First-principles data

According to PBEsol ΔSCF on r²SCAN geometries, the oxygen vacancy (V(O)) in ZnGaInO4 (space group P2/m) (Ga and Zn ordered in rows, charge +2, on the O site with 1 Ga at 1.94 Å and 3 In at 2.21 to 2.23 Å, atom: O with 2 Ga at 1.89 to 1.90 Å and 2 Zn at 2.06 Å, 4.1 Å from the defect) (remark: such values missed their lab check) has an O 1s binding energy shift with respect to the corresponding site in the pristine bulk of 1.42 eV and a ΔEB(O 1s) relative to the perfect-crystal O site average of 1.52 eV.
At the r²SCAN ΔSCF on r²SCAN+rVV10 geometries level, an O atom (in Cl3H2HfO3Sn; bonded to H and Sn; accepting an H bond from O) of the adsorbed product of the step Sn-O-H* + HfCl4 → Sn-O-HfCl3* + HCl (earlier: SnCl4 binds at O-H and loses Cl as HCl, then H2O replaces the grafted group's Cl with OH, releasing HCl (three times)) on SiO2(101) (α-cristobalite, single SiOH: 4.9 nm⁻²) (at a coverage of 0.61/nm²) (remark: not checked against measurements; the product may have lower forms) shows a XPS chemical shift of O 1s vs. O bonded to 2 H in H2O(g) of -1.24 eV, an initial-state contribution to the O 1s core-level shift relative to O bonded to 2 H in gas-phase H2O of 1.42 eV and a core-hole screening part of the O 1s CLS relative to O coordinated to 2 H in an isolated H2O molecule of -2.66 eV.